Computed values

* elementary step CHCHCHCC* → C₂H₂* + CHCC* on HfN(100) with mixed Hf/N termination: optB88-vdW//rev-vdW-DF2 (remark: not checked against measurements) reaction energy (each species adsorbed separately) 0.81 eV
* reaction Ru(C2H5)Cp(CO)2* + O* → Ru(cyclo[CCHCHCHCH])(C2H5)(CO)2* + OH* on Ru(10-11): RPBE//rev-vdW-DF2 (remark: this method puts whole depositions too far uphill; a ligand is bound by another atom than usual; an adsorbate's ring lies on the surface, and has nearly left its metal) reaction energy (each species adsorbed separately) -0.81 eV
* amorphous Al₃O₃N network, reaction Al-O + HBr → Al-Br + H-O of one molecule with one Al-O bond, for a single 1.74 Å bond selected for its low transition-state energy, attacked Al coordinated by 2 O and 2 N, leaving O by 3 Al at 90° and 124° to that bond: rev-vdW-DF2 on r2SCAN+rVV10 geometries (remark: the same calculation in r2SCAN+rVV10 missed its lab check on reaction energies; a learned potential made the glass; other bonds change too; the search is unsure in glasses with a metal; the molecule falls apart with no barrier; the attacked bond doesn't fully break) reaction energy (from the free gas and the empty glass, negative if favourable) 1.17 eV
* SiCl₂F₂* → SiCl₂F* + F* on Si/Ti-terminated Ti₅Si₃(0001): r2SCAN+rVV10//rev-vdW-DF2 (remark: not checked against measurements; run without spin, with rev-vdW-DF2's change with spin added; the program warned about an electronic state) reaction energy (each species adsorbed separately) -1.55 eV
* Si(110) with a monolayer of H (one on each outermost Si atom), etch step (*Si)(*SiH)2SiH + F2(g) → (*Si)(*SiH)2SiF + HF(g) (F2 replacing H), cell area 1.25 nm²: RPBE//r2SCAN+rVV10 (remark: not checked against measurements) reaction energy (from the separated reactants to the separated products) -6.25 eV
* reaction HCl* → Cl* + H* on Si-terminated MnP-type RhSi(011) (axes b < a < c) precovered with 8.8 Cl per nm², supercell area of 1.58 nm²: rev-vdW-DF2 (remark: not checked against measurements) reaction energy (each species adsorbed separately) -0.60 eV
* breakup of adsorbed BOC(CF₃)(CHC(CF₃)(O)) into surface-bound hfac and one B adatom on the iridium (100) surface, hfac: hexafluoroacetylacetonate: r2SCAN+rVV10//rev-vdW-DF2 (remark: not checked against measurements) reaction energy (each species adsorbed separately) -0.13 eV
* α-cristobalite SiO₂(101) slab with 4.9 single Si–OH groups per square nanometer of surface, reaction O-SiH2(NEt2)* + OH → O-SiH2(NEtCHMe)* + H2O (hydrogen abstraction by a radical; following O-H* + SiH2(NEt2)2 → O-SiH2(NEt2)* + HNEt2; the grafted Si is bonded to one O of the surface), cell area 1.63 nm²: HSE06-D3(BJ)//r2SCAN+rVV10 with a ωB97M-V cluster correction (remark: not checked against measurements) reaction energy (from the separated reactants to the separated products) -1.07 eV, reaction energy (from the separated reactants to the adsorbed products, before desorption) -1.26 eV, desorption energy of the gaseous product 0.20 eV